Task: estimate the DFT (PBEsol) result for La substituting for Y in CaYIn6 (P4/mmm) (1 in 4).
Answer: substitution energy E_sub -0.09 eV

Q: What does DFT-LDA give for an As-for-Se substitution (next to 6 Pb) in orthorhombic Pb3S2Se2Sn (Pmm2, orthorhombic) (1 out of 8)?
A: The substitution energy E_sub is 1.29 eV.

Task: estimate the DFT (PBEsol) result for a Sb-for-P substitution (site 2 of 3) in tetragonal Ni3P4RuY2 (P-4m2, tetragonal) (1 out of 16).
Answer: substitution energy E_sub 2.25 eV

Task: estimate the optB88-vdW result for a Rb-for-K substitution in orthorhombic perovskite potassium niobate (1 out of 6) (remark: doubtful: it includes the strain energy of another functional's geometry).
Answer: substitution energy E_sub 0.32 eV